First-principles data

| Crystal | Symmetry | Theory | Result |
|---|---|---|---|
| Mn3FeNb8O24 | P2 | r2SCAN+U | nearest neighbours (Nb–O) 1.80 Å; nearest neighbours (Fe–O) 2.12 Å; nearest neighbours (Mn–O) 2.14 Å |
| Li4CeSm3S8 | R-3m | DFT (r2SCAN) | nearest neighbours (Li–S) 2.75 Å; nearest neighbours (Sm–S) 2.80 Å; nearest neighbours (Ce–S) 2.83 Å |
| Mn2Ga | Pnma | DFT (r2SCAN) | nearest neighbours (Mn–Ga) 2.57 Å |
| La12GaSi5 | Immm | DFT (r2SCAN) | nearest neighbours (Si–Si) 2.37 Å; nearest neighbours (La–Si) 3.07 Å; nearest neighbours (La–Ga) 3.40 Å |
| K3YIn2O6 | C2/m | DFT (r2SCAN) | nearest neighbours (In–O) 2.23 Å; nearest neighbours (Y–O) 2.29 Å; nearest neighbours (K–O) 2.69 Å |
| PbCuNiF6 | C2/c | r2SCAN+U | nearest neighbours (Cu–F) 1.91 Å; nearest neighbours (Ni–F) 1.99 Å; nearest neighbours (Pb–F) 2.45 Å |
| LaCuAlGe2 | I-4m2 | DFT (r2SCAN) | nearest neighbours (Al–Ge) 2.54 Å; nearest neighbours (Cu–Ge) 2.54 Å; nearest neighbours (La–Ge) 3.22 Å |
| C22H28I2N4O2PtS2 | P-1 | r2SCAN+rVV10 | nearest neighbours (Pt–S) 2.32 Å; nearest neighbours (Pt–I) 2.63 Å |
| aplowite (CoSO4·4H2O) | - | r2SCAN+U+rVV10 | nearest neighbours (H–O) 0.97 Å; nearest neighbours (S–O) 1.47 Å; nearest neighbours (Co–O) 2.06 Å |
| CsRbTl2Cl8 | I-4 | r2SCAN+rVV10 | nearest neighbours (Tl–Cl) 2.46 Å; nearest neighbours (Rb–Cl) 3.33 Å; nearest neighbours (Cs–Cl) 3.42 Å |
| TiCoGe2 | Pbam | DFT (r2SCAN) | nearest neighbours (Co–Ge) 2.35 Å; nearest neighbours (Ti–Ge) 2.60 Å |
| Sr2Pd5Si3 | Ibam | DFT (r2SCAN) | nearest neighbours (Pd–Si) 2.39 Å; nearest neighbours (Sr–Pd) 3.13 Å |